First-principles data

Q: What does ωB97M-V//ωB97X-D3(BJ) give for the dissociative attachment process e + SF$_{5}$ → F + SF$_{4}$⁻ in the gas phase (remark: not checked against measurements)?
A: The 0 K thermochemical threshold energy is 0.10 eV.

Q: What does CCSD(T)//ωB97X-D3(BJ) give for the gas-phase EI fragmentation RhOI + e⁻ → [RhI]⁺ + O + 2e⁻ (remark: not checked against measurements; some of this molecule's thresholds have a large triples correction; includes a large, rough spin-orbit shift; a ground state's spin is unsure)?
A: The 0 K thermochemical threshold energy is 12.12 eV.

Task: estimate the r2SCAN-D4//ωB97X-D3(BJ) result for the gas-phase dissociative electron attachment e⁻ + SiH2Me2 → SiHMe2⁻ + H (remark: not checked against measurements).
Answer: 0 K thermochemical threshold energy 3.00 eV

Task: estimate the CCSD(T)//ωB97X-D3(BJ) result for the gas-phase dissociative ionization e⁻ + RuEt → Ru⁺ + C2H5 + 2 e⁻ (remark: not checked against measurements; a species has a lower, rearranged form; an atom's spin-orbit lowering may be too small).
Answer: 0 K thermochemical threshold energy 9.32 eV

Q: What does r2SCAN-D4//ωB97X-D3(BJ) give for the gas-phase dissociative electron attachment e⁻ + RhCp(NCMe) → Rh(NCMe) + Cp⁻ (NCMe: acetonitrile) (remark: not checked against measurements)?
A: The 0 K thermochemical threshold energy is 1.45 eV.

Task: estimate the B2GP-PLYP-D3(BJ)//ωB97X-D3(BJ) result for the dissociative attachment process e + MnBr$_{3}$ → Br + MnBr$_{2}$⁻ in the gas phase (remark: not checked against measurements; spin-contaminated).
Answer: 0 K thermochemical threshold energy -0.40 eV

Task: estimate the r2SCAN-D4//ωB97X-D3(BJ) result for the gas-phase ion-pair formation e⁻ + CH2NHMe → MeN=CH2⁺ + H⁻ + e⁻ (parent molecule: methylaminomethyl radical) (remark: not checked against measurements).
Answer: 0 K thermochemical threshold energy 9.70 eV

Q: What does B2GP-PLYP-D3(BJ)//ωB97X-D3(BJ) give for the electron-attachment-induced cleavage of vapor-phase RuO(OH) into neutral Ru(OH) and the atomic oxygen anion (remark: not checked against measurements; a ground state's spin is unsure)?
A: The 0 K thermochemical threshold energy is 4.16 eV.

Q: What does B2GP-PLYP-D3(BJ)//ωB97X-D3(BJ) give for non-resonant production of the fragment ion pair Si⁺ + SiCl$_{3}$⁻ by electron impact on gaseous Si(SiCl$_{3}$) (remark: not checked against measurements)?
A: The 0 K thermochemical threshold energy is 7.84 eV.

Q: What does B2GP-PLYP-D3(BJ)//ωB97X-D3(BJ) give for the gas-phase dissociative electron attachment e⁻ + C2F5CH=CH2 → C2F5⁻ + C2H3 (parent molecule: 3,3,4,4,4-pentafluoro-1-butene) (remark: not checked against measurements)?
A: The 0 K thermochemical threshold energy is 2.68 eV.

Task: estimate the r2SCAN-D4//ωB97X-D3(BJ) result for the gas-phase dissociative ionization e⁻ + CF2I2 → CF2I⁺ + I + 2 e⁻.
Answer: 0 K thermochemical threshold energy 10.04 eV

Task: estimate the ωB97M-V//ωB97X-D3(BJ) result for the gas-phase dissociative electron attachment e⁻ + GaMe2(NCO) → GaMe2⁻ + NCO (remark: not checked against measurements).
Answer: 0 K thermochemical threshold energy 3.69 eV